DFT results

| Crystal | Space group | Functional | Remark | Magnetization M [μB per atom] |
|---|---|---|---|---|
| Co4Si3B | R3, #146 | r2SCAN | the magnetic order is undecided | 0.00 |